DFT results

compound; case; theory; remark; ¹¹⁵In quadrupolar coupling constant C_Q [MHz]; EFG asymmetry parameter η
amorphous In-Zn oxide (In:Zn = 5:1); "In atom (bonded to 5 O and 1 H; to 6 O without the defect; 1.90 Å from the defect) at an O vacancy holding two H (charge 0; as two H on metals; the missing O was bonded to 2 In and 1 Zn; nearest metals Zn at 2.0 Å, In at 2.2 Å, In at 2.5 Å, Zn at 2.7 Å and In at 3.5 Å)"; r2SCAN meta-GGA; "such values missed their lab check, which had only other elements; a learned potential made the glass; includes a lasting rearrangement of the glass"; -211; 0.72